First-principles data

orthorhombic LaAlO3 in No. 74 | r2SCAN | average Bader volume per La atom 16.6 Å³ | average Bader volume per Al atom 3.1 Å³ | average Bader volume per O atom 11.6 Å³
CoNi2PdAl4 in R-3m | r2SCAN | average Bader volume per Co atom 18.5 Å³ | average Bader volume per Ni atom 17.2 Å³ | average Bader volume per Pd atom 22.4 Å³ | average Bader volume per Al atom 6.0 Å³
rhombohedral Au2GaGe in No. 160 | r2SCAN | average Bader volume per Au atom 23.2 Å³ | average Bader volume per Ga atom 14.3 Å³ | average Bader volume per Ge atom 16.4 Å³
triclinic NaAg5Cl12 in No. 2 | r2SCAN+rVV10 | average Bader volume per Na atom 9.0 Å³ | average Bader volume per Ag atom 16.9 Å³ | average Bader volume per Cl atom 28.4 Å³
rhombohedral Zr3Fe8Al in No. 160 | r2SCAN | average Bader volume per Zr atom 14.2 Å³ | average Bader volume per Fe atom 14.5 Å³ | average Bader volume per Al atom 13.0 Å³
monoclinic Cu2GaS3 in No. 9 | r2SCAN | average Bader volume per Cu atom 13.2 Å³ | average Bader volume per Ga atom 12.5 Å³ | average Bader volume per S atom 23.4 Å³
tetragonal Ce2Sc2Si2O in No. 139 | r2SCAN | average Bader volume per Ce atom 24.3 Å³ | average Bader volume per Sc atom 10.9 Å³ | average Bader volume per Si atom 32.0 Å³ | average Bader volume per O atom 12.2 Å³
AgAu6Al in P4/mmm | r2SCAN | average Bader volume per Ag atom 15.4 Å³ | average Bader volume per Au atom 18.9 Å³ | average Bader volume per Al atom 8.0 Å³
orthorhombic PbZrO3 in No. 32 | r2SCAN | average Bader volume per Pb atom 21.7 Å³ | average Bader volume per Zr atom 10.1 Å³ | average Bader volume per O atom 13.9 Å³
orthorhombic Zr2Pt3Ga5 in No. 36 | r2SCAN | average Bader volume per Zr atom 14.4 Å³ | average Bader volume per Pt atom 23.3 Å³ | average Bader volume per Ga atom 14.1 Å³
monoclinic Sr2In3PaSe6 in No. 12 | r2SCAN+rVV10 | average Bader volume per Sr atom 19.6 Å³ | average Bader volume per In atom 29.9 Å³ | average Bader volume per Pa atom 20.3 Å³ | average Bader volume per Se atom 35.9 Å³
orthorhombic C2H6AlCl3Te in No. 57 | r2SCAN+rVV10 | average Bader volume per Al atom 5.2 Å³ | average Bader volume per C atom 12.1 Å³ | average Bader volume per H atom 6.2 Å³ | average Bader volume per Te atom 35.1 Å³ | average Bader volume per Cl atom 34.4 Å³
TlV3S5 in C2/m | r2SCAN | average Bader volume per Tl atom 28.4 Å³ | average Bader volume per V atom 9.6 Å³ | average Bader volume per S atom 23.1 Å³
orthorhombic SrPt2Au10 in No. 69 | r2SCAN | average Bader volume per Sr atom 17.7 Å³ | average Bader volume per Pt atom 17.8 Å³ | average Bader volume per Au atom 19.4 Å³
monoclinic LaYIrGe2 in No. 12 | r2SCAN | average Bader volume per La atom 21.9 Å³ | average Bader volume per Y atom 16.9 Å³ | average Bader volume per Ir atom 26.9 Å³ | average Bader volume per Ge atom 24.8 Å³
orthorhombic Ca2Ir2Pt in No. 71 | r2SCAN | average Bader volume per Ca atom 13.4 Å³ | average Bader volume per Ir atom 25.2 Å³ | average Bader volume per Pt atom 26.3 Å³
YZrRuIr in P4mm | r2SCAN | average Bader volume per Y atom 14.0 Å³ | average Bader volume per Zr atom 12.8 Å³ | average Bader volume per Ru atom 23.2 Å³ | average Bader volume per Ir atom 24.9 Å³
trigonal LiAgBaF6 in No. 149 | r2SCAN | average Bader volume per Li atom 3.0 Å³ | average Bader volume per Ag atom 12.6 Å³ | average Bader volume per Ba atom 26.2 Å³ | average Bader volume per F atom 16.3 Å³
triclinic Tl2CN2 in No. 2 | r2SCAN+rVV10 | average Bader volume per Tl atom 29.2 Å³ | average Bader volume per C atom 6.9 Å³ | average Bader volume per N atom 16.3 Å³
In3Ga in Cmcm | r2SCAN | average Bader volume per In atom 25.2 Å³ | average Bader volume per Ga atom 21.6 Å³
triclinic Y5Cu3 in No. 2 | r2SCAN | average Bader volume per Y atom 20.9 Å³ | average Bader volume per Cu atom 31.9 Å³
monoclinic Zr2ZnAl2 in No. 12 | r2SCAN | average Bader volume per Zr atom 17.1 Å³ | average Bader volume per Zn atom 22.6 Å³ | average Bader volume per Al atom 17.9 Å³
tetragonal Ba4ZnIn3 in No. 123 | r2SCAN | average Bader volume per Ba atom 31.4 Å³ | average Bader volume per Zn atom 38.6 Å³ | average Bader volume per In atom 45.6 Å³
orthorhombic CaCu2AlSi in No. 44 | r2SCAN | average Bader volume per Ca atom 13.3 Å³ | average Bader volume per Cu atom 18.6 Å³ | average Bader volume per Al atom 9.8 Å³ | average Bader volume per Si atom 24.3 Å³
tetragonal Y3ZrIr4 in No. 123 | r2SCAN | average Bader volume per Y atom 13.8 Å³ | average Bader volume per Zr atom 12.3 Å³ | average Bader volume per Ir atom 25.5 Å³
monoclinic Rb2PbCeS4 in No. 10 | r2SCAN+rVV10 | average Bader volume per Rb atom 28.2 Å³ | average Bader volume per Pb atom 25.0 Å³ | average Bader volume per Ce atom 19.1 Å³ | average Bader volume per S atom 33.0 Å³
LaNiSn in C2/m | r2SCAN | average Bader volume per La atom 23.8 Å³ | average Bader volume per Ni atom 17.3 Å³ | average Bader volume per Sn atom 29.1 Å³
Cu2Au2Bi in P4/mbm | r2SCAN | average Bader volume per Cu atom 12.0 Å³ | average Bader volume per Au atom 20.6 Å³ | average Bader volume per Bi atom 21.9 Å³
monoclinic Sr3Ce2PaN6 in No. 12 | r2SCAN | average Bader volume per Sr atom 17.7 Å³ | average Bader volume per Ce atom 17.8 Å³ | average Bader volume per Pa atom 17.1 Å³ | average Bader volume per N atom 16.9 Å³
tetragonal Cr3Mn in No. 123 | r2SCAN | average Bader volume per Cr atom 13.4 Å³ | average Bader volume per Mn atom 13.7 Å³
hexagonal SrNi3In2 in No. 191 | r2SCAN | average Bader volume per Sr atom 18.8 Å³ | average Bader volume per Ni atom 17.6 Å³ | average Bader volume per In atom 19.5 Å³
monoclinic NiCu4Zn in No. 12 | r2SCAN | average Bader volume per Ni atom 11.8 Å³ | average Bader volume per Cu atom 11.5 Å³ | average Bader volume per Zn atom 11.3 Å³